{"formula": "LuLa₃O₆", "sg": "P2₁/c", "xc": "DFT (r2SCAN)", "cell volume per atom [A^3/atom]": 15.9}
{"formula": "Sr2N2Se", "sg": "I41/amd", "xc": "hybrid DFT (HSE06)", "HSE06 mean altermagnetic band splitting [eV]": 0.056}
{"formula": "BaZnSbTe4", "sg": "Pnnm", "xc": "DFT (r2SCAN)", "cell volume per atom [A^3/atom]": 38.7}
{"formula": "Ga₂MnCu₃Se₆", "sg": "Fdd2", "xc": "DFT (r2SCAN)", "incompressibility [GPa]": 66}
{"formula": "Y4O5", "sg": "P-43m", "xc": "DFT (r2SCAN)", "mass per unit volume [g/cm³]": 4.78, "signed distance to the hull of all other phases (positive above) [meV per atom]": 260, "energy of cohesion [eV atom⁻¹]": 6.73, "N(EF) [per eV per atom]": 0.35}
{"formula": "MoLu₂O₅", "sg": "Pnma", "xc": "DFT (r2SCAN)", "maximum on-site magnetic moment [μ_B]": 0.83, "μ_0M_s [T]": 0.00, "FM stabilisation energy against the most favourable competing order [meV per magnetic atom]": -35}
{"formula": "ZrZn₂O₄", "sg": "Pc", "xc": "DFT (r2SCAN)", "calculated minimum direct energy gap [eV]": 1.81}
{"formula": "Ga₂Sc₄FeCu₅O₁₃", "sg": "P6̄m2", "xc": "r2SCAN+U, by a search for non-collinear orders", "total magnetization from a noncollinear calculation [μB per formula unit]": 0.00}